First-principles data

compound  symmetry  case  theory  remark  result
bilayer of WSSe (Se-W-S from the bottom) on MoSSe (Se-Mo-S from the bottom) in AbA BcB stacking  -  atomic planes listed from the bottom, A/B/C for anions, layers strained to share one in-plane unit cell  rev-vdW-DF2  not checked against measurements  Δφ (electrostatic potential in vacuum, above minus below) -1388.4 mV; interlayer shear mode of rigid layers 16.6 cm^-1; rigid-layer LBM frequency 30.2 cm^-1
gaseous IrO2(OH)2⁻  -  singlet, anion of: dihydroxodioxoiridium  PBE0-D3(BJ)//ωB97X-D3(BJ)  -  electronic energy of the triplet state with respect to the singlet state 0.14 eV
CaP₂Pd₂  I4/mmm  (100) surface orientation, [010] transport direction, no grain boundaries, purely diffuse surface scattering  r2SCAN + a Boltzmann size-effect model  not checked against measurements; its bulk resistivity comes from a calculation that missed its lab check  resistivity of a 5 nm wide square wire at 295 K 66.1 μΩ-cm; resistivity of a 10 nm wide square wire at 295 K 48.8 μΩ-cm; resistivity of a 20 nm wide square wire at 295 K 39.7 μΩ-cm
PbS₆Ta₃  P6₃/mcm  cell and coordinates from the r²SCAN meta-GGA  PBEsol + Boltzmann transport with a constant mean free path  the same calculation in r2SCAN missed its lab check; so anisotropic that a polycrystal's value can lie far from the mean  ordinary low-field Hall coefficient RH for B ∥ a at 295 K (negative for electrons) 9.02 ×10⁻¹⁰ m³/C; ordinary Hall resistivity per unit field ρH/B at 295 K for weak B along c (negative for electron-like conduction) 15.8 ×10⁻¹⁰ m³/C; ordinary Hall coefficient R0 in the weak-field limit at 295 K, averaged over directions (negative for electron-like carriers) 11.3 ×10⁻¹⁰ m³/C